Simulation summary

We ran binary-encounter-Bethe (BEB) theory on G0W0 levels//ωB97X-D3(BJ) on gaseous NO (name: nitric oxide) (remark: this method missed its lab check) and found that its peak total electron-impact ionization cross section is 2.94 Å².
When gaseous AlBr3(py) (name: tribromo(pyridine)aluminium) is calculated with binary-encounter-Bethe (BEB) theory on Hartree-Fock orbitals with an ωB97M-V threshold (remark: this method missed its lab check), the peak total electron-impact ionization cross section is 25.5 Å².
When gaseous YCl3(OMe2) (name: trichloro(dimethyl ether)yttrium) is calculated with binary-encounter-Bethe (BEB) theory on G0W0 levels//ωB97X-D3(BJ) (remark: not checked against measurements), the peak total electron-impact ionization cross section is 22.2 Å² and the electron energy at the peak of the ionization cross section is 72 eV.
We ran binary-encounter-Bethe (BEB) theory on Hartree-Fock orbitals with an ωB97M-V threshold on gaseous InCl3(NCMe) (name: (acetonitrile)trichloroindium) (remark: this method missed its lab check) and found that its peak total electron-impact ionization cross section is 18.9 Å².
When gaseous Si(CF3)F2 (name: difluoro(trifluoromethyl)silicon) is calculated with binary-encounter-Bethe (BEB) theory on G0W0 levels//ωB97X-D3(BJ) (remark: this method missed its lab check), the peak total electron-impact ionization cross section is 9.66 Å².
When gaseous GaMe2(vinyl) (name: dimethyl(vinyl)gallium) is calculated with binary-encounter-Bethe (BEB) theory on Hartree-Fock orbitals with an ωB97M-V threshold (remark: this method missed its lab check), the peak total electron-impact ionization cross section is 14.3 Å².
We ran binary-encounter-Bethe (BEB) theory on G0W0 levels//ωB97X-D3(BJ) on gaseous GeH(OMe) (name: hydrido(methoxo)germanium) (remark: this method missed its lab check) and found that its peak total electron-impact ionization cross section is 8.96 Å².
When gaseous Se(SH)2 (name: bis(sulfanyl)selenium) is calculated with binary-encounter-Bethe (BEB) theory on G0W0 levels//ωB97X-D3(BJ) (remark: this method missed its lab check), the peak total electron-impact ionization cross section is 13.1 Å².
When gaseous Mg(OAc)2 (name: bis(acetato)magnesium) is calculated with binary-encounter-Bethe (BEB) theory on G0W0 levels//ωB97X-D3(BJ) (remark: this method missed its lab check), the peak total electron-impact ionization cross section is 17.4 Å².
We ran binary-encounter-Bethe (BEB) theory on G0W0 levels//ωB97X-D3(BJ) on gaseous ZnEt(NMe2) (name: (dimethylamido)(ethyl)zinc) (remark: this method missed its lab check) and found that its peak total electron-impact ionization cross section is 17.8 Å².
We ran binary-encounter-Bethe (BEB) theory on G0W0 levels//ωB97X-D3(BJ) on gaseous Se(vinyl)Cl (name: chloro(vinyl)selenium) (remark: this method missed its lab check) and found that its peak total electron-impact ionization cross section is 13.0 Å².
When gaseous MgCp2 (name: bis(cyclopentadienyl)magnesium) is calculated with binary-encounter-Bethe (BEB) theory on G0W0 levels//ωB97X-D3(BJ) (remark: this method missed its lab check), the peak total electron-impact ionization cross section is 26.9 Å².
When gaseous GeMe4 (name: tetramethylgermane) is calculated with binary-encounter-Bethe (BEB) theory on G0W0 levels//ωB97X-D3(BJ) (remark: this method missed its lab check), the peak total electron-impact ionization cross section is 16.8 Å².
We ran binary-encounter-Bethe (BEB) theory on G0W0 levels//ωB97X-D3(BJ) on gaseous AgCl(CNMe) (name: chloro(methyl isocyanide)silver) (remark: not checked against measurements) and found that its peak total electron-impact ionization cross section is 16.2 Å² and its electron energy at the peak of the ionization cross section is 76 eV.
We ran binary-encounter-Bethe (BEB) theory on G0W0 levels//ωB97X-D3(BJ) on gaseous Fe(CO)3(PF3) (name: tricarbonyl(trifluorophosphine)iron) (remark: not checked against measurements; a ground state's spin is unsure) and found that its peak total electron-impact ionization cross section is 18.8 Å² and its electron energy at the peak of the ionization cross section is 104 eV.
When gaseous LaCl3(NMe3) (name: trichloro(trimethylamine)lanthanum) is calculated with binary-encounter-Bethe (BEB) theory on Hartree-Fock orbitals with an ωB97M-V threshold (remark: not checked against measurements), the peak total electron-impact ionization cross section is 23.9 Å² and the electron energy at the peak of the ionization cross section is 74 eV.
When gaseous In(SiH3)2 (name: bis(silyl)indium) is calculated with binary-encounter-Bethe (BEB) theory on Hartree-Fock orbitals with an ωB97M-V threshold (remark: this method missed its lab check), the peak total electron-impact ionization cross section is 13.7 Å².
When gaseous ZnFI (name: fluoroiodozinc) is calculated with binary-encounter-Bethe (BEB) theory on Hartree-Fock orbitals with an ωB97M-V threshold (remark: this method missed its lab check), the peak total electron-impact ionization cross section is 8.31 Å².
When gaseous CoCp(C4H6) (name: (butadiene)(cyclopentadienyl)cobalt) is calculated with binary-encounter-Bethe (BEB) theory on Hartree-Fock orbitals with an ωB97M-V threshold (remark: not checked against measurements; its ionization threshold is unsure), the peak total electron-impact ionization cross section is 23.8 Å² and the electron energy at the peak of the ionization cross section is 82 eV.
We ran binary-encounter-Bethe (BEB) theory on G0W0 levels//ωB97X-D3(BJ) on gaseous ZnCl(NH2) (name: amidochlorozinc) (remark: this method missed its lab check) and found that its peak total electron-impact ionization cross section is 8.99 Å².
We ran binary-encounter-Bethe (BEB) theory on G0W0 levels//ωB97X-D3(BJ) on gaseous Mo(iPrCp)H2 (name: dihydrido(isopropylcyclopentadienyl)molybdenum) (remark: not checked against measurements) and found that its peak total electron-impact ionization cross section is 27.5 Å² and its electron energy at the peak of the ionization cross section is 70 eV.
When gaseous HfCl3(NH3) (name: amminetrichlorohafnium) is calculated with binary-encounter-Bethe (BEB) theory on G0W0 levels//ωB97X-D3(BJ) (remark: not checked against measurements), the peak total electron-impact ionization cross section is 18.6 Å² and the electron energy at the peak of the ionization cross section is 67 eV.
When gaseous Co(vtms)(CO)2(NO) (name: dicarbonyl(nitrosyl)(vinyltrimethylsilane)cobalt) is calculated with binary-encounter-Bethe (BEB) theory on G0W0 levels//ωB97X-D3(BJ) (remark: not checked against measurements; spin-contaminated), the peak total electron-impact ionization cross section is 31.0 Å² and the electron energy at the peak of the ionization cross section is 83 eV.
We ran binary-encounter-Bethe (BEB) theory on G0W0 levels//ωB97X-D3(BJ) on gaseous TaEtCl (name: chloro(ethyl)tantalum) (remark: not checked against measurements; a ground state's spin is unsure) and found that its peak total electron-impact ionization cross section is 16.0 Å² and its electron energy at the peak of the ionization cross section is 64 eV.